Simulation summary

La2Co15Br2 in P-3 by PBE with spin-orbit coupling in second variation → orbital part of the moment on the most strongly magnetic atom with the Perdew-Burke-Ernzerhof functional 0.074 Bohr magnetons